Computed values

When Ta on Si's site in Si2CN4 (Aea2) is calculated with r²SCAN (remark: the spin is unsure), the no. of unpaired e⁻ (charge +1) is 0.0, the no. of unpaired e⁻ (charge 0) is 1, the no. of unpaired e⁻ (charge -1) is 0.0, the no. of unpaired e⁻ (charge -2) is 1, the no. of unpaired e⁻ (charge -3) is 0.0 and the Ta site-projected magnetic moment inside the PAW augmentation sphere, defect charge 0 is 0.64 μB.
We ran r2SCAN+rVV10 on HI adsorbed on the clean m-HfO2(-111) surface (coverage 0.76 per nm², reacted: split into I (on Hf) and H (on O), 1 I-H bond opened) (remark: not checked against measurements; other products may be lower) and found that its energy change on reactive adsorption of the gas-phase molecule (negative if exothermic) is -2.27 eV.
We ran r²SCAN on an O atom (bonded to 4 Zn; 2.93 Å from the defect) at an O vacancy (charge +2; the missing O was bonded to 4 Zn; nearest metals Zn at 1.9 Å, Zn at 1.9 Å, Zn at 2.1 Å, Zn at 2.3 Å and Zn at 3.4 Å) in amorphous In-Zn oxide (In:Zn = 1:5) (remark: such values missed their lab check; a learned potential made the glass; includes a lasting rearrangement of the glass) and found that its NQCC C_Q for ¹⁷O is 1.46 MHz and its electric field gradient asymmetry parameter is 0.85.
We ran harmonic transition-state theory on rev-vdW-DF2 on the reaction Ir(MeCp)(cod)* + O* → Ir(MeCp)* + cyclo[CH(O)CH2CH2CHCHCH2CH2CH]* on Ir(111) precovered with 5.0 O per nm² (1.61 nm² cell, cod: 1,5-cyclooctadiene) (remark: this method missed its lab check on clean surfaces' barriers; DFT didn't follow the whole path; may be too fast, as any rise to the separated fragments isn't counted) and found that its log₁₀(k1/s⁻¹), forward step, per site with θ = 1 for each adsorbed reactant, T = 200 °C is -9.7, its log₁₀(k1/s⁻¹), forward step, per site with θ = 1 for each adsorbed reactant, T = 300 °C is -5.4 and its log₁₀(k1/s⁻¹), forward step, per site with θ = 1 for each adsorbed reactant, T = 400 °C is -2.4.
When a suspended 2.1 nm diameter [100]-oriented nanowire of PtAl (P2_13) (116 atoms/cell, cell formula Al58Pt58) is calculated with PBEsol on rescaled r2SCAN geometries (remark: not checked against measurements), the E − E_bulk per atom at 0 K is 0.327 eV atom⁻¹ and the (E − E_bulk)/A at 0 K (A the nominal surface area) is 1.90 J/m2.
We ran HSE06 on Cu substituting for Y (Cu(Y)) in C-type Y2O3 (Y site type: 6 × O at mean 2.28 Å, spin polarization 1 μB at q = +1 and 2 μB at q = 0, metastable minimum used for q = 0) (remark: such values missed their lab check) and found that its emission linewidth at 0 K for electron capture by the +1 charge state is 0.59 eV.
We ran RPBE//rev-vdW-DF2 on HCOOH(ads) → HCOO(ads) + H(ads) on Ru(10-15) with 0.6 nm⁻² of preadsorbed para-cymene (1.69 nm² cell, cymene: p-cymene) (remark: an adsorbed state may be short-lived; the search may have missed a lower arrangement of the layer) and found that its barrier height from the adsorbed reactant to the transition state is 0.64 eV.
We ran HSE06 on r2SCAN geometries on an O atom (bonded to 3 In; 2.85 Å from the defect) at an O vacancy with one H 2.5 Å away (charge -1; as H on metal; the missing O was bonded to 2 In, 1 Ga and 1 Zn; the metals nearest to the vacant site are In at 1.6 Å, Ga at 1.7 Å, Zn at 2.3 Å, In at 2.6 Å and In at 3.5 Å) in non-crystalline In–Ga–Zn oxide with [In]:[Ga]:[Zn] = 2:3:1 (remark: such values missed their lab check; a learned potential made the glass; metals trap two of the electrons, and in HSE06 such forms are almost never as stable as charge +1; the sign means little, as η is near 1) and found that its NQCC C_Q for ¹⁷O is -4.73 MHz.